Computed values

compound & symmetry & case & functional & remark & work function [eV] \\
\hline
LaAg₂Al₂ & I4/mmm, No. 139 & (100) slab, 4.5-Å-thick slab & DFT (PBEsol) & - & 3.91 \\
HfNiAuAl & P3̄m1, No. 164 & (101̄0) slab, 3.7-Å-thick slab & HISS & - & 3.85 \\
IrPt2B2 & C2/m & (100) surface, 12.1 Å film & vdW-DF & - & 4.89 \\
ordered ZnW₀.₅Mo₀.₅N₂ & P6̄m2, No. 187 & (112̄0) slab, 4.3-Å-thick slab & TM & - & 4.13 \\
V₂CS & R3̄m, No. 166 & (112̄0) slab, 9.1-Å-thick slab & SG4 & - & 4.14 \\
Sc₆Ru₅Co & Immm, No. 71 & (001) slab, 6.7-Å-thick slab & DFT (r2SCAN) & - & 4.29 \\
BaAg2InSe4 & I-42m & (100) surface, 10.8 Å film & DFT (PBEsol) & - & 5.56 \\
AuSn & Pnma & (001) surface, 5.6 Å film & HSEsol & doubtful & 4.43 \\